crystal & symmetry & functional & remark & mixing energy relative to Rb3TeF and Rb3SF in the Pm-3m structure [meV/atom] \\
\hline
F2 Rb6 S1 Te1 & Fm-3m, No. 225 & DFT-HSE06 & doubtful: the cell and its end members may not have kept one structure & 7.358 \\